We ran GW (G0W0@PBE) on ZrSiS4 [I41/amd] (remark: doubtful: the result may have an error that comes from the set-up or the analysis) and found that its calculated minimum direct band gap is 2.260 eV. We ran r2SCAN on ZrTiMoO6 [Cm, monoclinic] and found that its formation enthalpy is -2.96 eV atom⁻¹. We ran r2SCAN on NaUO4 [R-3m] and found that its wavenumber of the lowest-lying optical phonon at the Brillouin zone centre (negative if imaginary) is 123.5 cm^-1. When ZrNi3Ge2Si2 [Pm, monoclinic] is calculated with HSE03+SOC, the calculated bandgap is 0.00 eV. We ran PBEsol on Ca4Cu8GaGeAs6 [I-42m, tetragonal] and found that its formation enthalpy is -0.52 eV atom⁻¹. When ordered Hf0.5Ti2.5C2 [P3m1, trigonal] (at 12 gigapascals) is calculated with GFN1-xTB (tight binding), the V/N is 11.9 Å³/atom. We ran PBEsol on Na2AlGaSSe3 [P1, triclinic] and found that its formation enthalpy is -0.96 eV atom⁻¹. We ran HSE06+D3(BJ) on C3H12InN [R3m, rhombohedral] and found that its conduction-band effective mass is 1.46 m_e. When V3Co [Pm-3n] (+2% biaxial strain in the (110) plane, other dimensions held) is calculated with r2SCAN (remark: doubtful), the ΔE vs. the undeformed cell is 15.51 meV/atom. We ran r2SCAN on AuGaS2 [I-42d, tetragonal] and found that its conduction-band effective mass is 0.08 m_e. We ran PET-OMat-S (machine-learned potential) on UCoGa5 [P4/mmm, tetragonal] (remark: without LO-TO splitting) and found that its ω_max(Γ) is 245 cm^-1. We ran PBEsol on Nb3C2 [Cmcm, orthorhombic] and found that its mass density is 8.148 g cm⁻³, its nearest-neighbor distance averaged over all atoms is 2.167 Å, its unit-cell parameter a is 3.127 Å, its b-axis length is 10.14 Å, its lattice parameter c is 7.783 Å and its average Nb-site bond length (4 nearest neighbors) is 2.255 Å. We ran r2SCAN on L10 PdHg (sheared by +4.5% between the [100] and [001] axes) and found that its wavenumber of the lowest-lying optical phonon at the Brillouin zone centre (negative if imaginary) is 107.8 cm^-1. We ran PBEsol+DMFT on L12 TiCo3 [Pm-3m] (+0.75% uniaxial strain along [111]) and found that its largest local d moment surviving at long times in the paramagnet is 0.340 μB, its maximum instantaneous local moment of a d shell is 1.616 μB and its quasi-particle mass in units of the bare band mass is 1.636. When TaMoCo3Cu [R3m, rhombohedral] is calculated with PET-OMat-S (machine-learned potential), the V/N is 12.6 Å³/atom. When Eu2NiCuAs2 [P-6m2, hexagonal] is calculated with PBEsol, the mass density is 8.165 g cm⁻³, the nearest-neighbor distance averaged over all atoms is 2.596 Å, the unit-cell parameter a is 4.086 Å, the lattice parameter c is 8.103 Å and the average Eu-site bond length (12 nearest neighbors) is 3.110 Å.